DFT-PBEsol gives orthorhombic Hf₃Nb₂WN₆ in Cmmm, no. 65 a ρ of 12.63 g/cc, a mean nearest-neighbor separation of 2.201 Å, a unit-cell parameter a of 4.414 Å, a lattice constant b of 13.26 Å, a unit-cell parameter c of 4.441 Å and an average distance from the Hf site to its 6 nearest neighbors of 2.213 Å.